Computed values

The initial uptake of tetrakis(dimethylamido)molybdenum with no inhibitor on bare Mo(110) surface versus the β-Si3N4(0001) surface with 6.0 OH per nm² and 6.0 NH per nm² (P_prec = 10 Pa) was studied in transition-state theory on optB88-vdW//r²SCAN+rVV10 (no better than guessing on published processes) (remark: r2SCAN+rVV10 missed its lab check on sticking probabilities; first steps on ideal surfaces, not a film's selectivity; the slab has a lower form; this approach missed its lab check on selectivity; uptake on Mo(110) may be too high; uptake on hydroxylated Si3N4 is rough), where its base-10 logarithm of the Mo(110)-to-hydroxylated-Si3N4 uptake rate ratio at 150 °C equals 2.8, its base-10 logarithm of the Mo(110)-to-hydroxylated-Si3N4 uptake rate ratio at 250 °C equals 3.8 and its base-10 logarithm of the Mo(110)-to-hydroxylated-Si3N4 uptake rate ratio at 350 °C equals 4.4.